First-principles data

clean surface of InGaZnO4 in the amorphous phase, surface Ga atom (bonded to 3 O, and to C of the adsorbate; 2.4 Å below the adsorbate-free surface's top heavy atom) beside reacted GaEt3 (split into C4H10Ga (on O) and C2H5 (on Ga)), adsorbate coverage of 0.86 per nm² / PBEsol ΔSCF on r2SCAN+rVV10 geometries (remark: its lab check passed, but had no case like this; one small patch, and a learned potential made the glass; other products may be lower) / core-level Ga 2p3/2 binding-energy shift (relative to the substrate's own line) -0.21 eV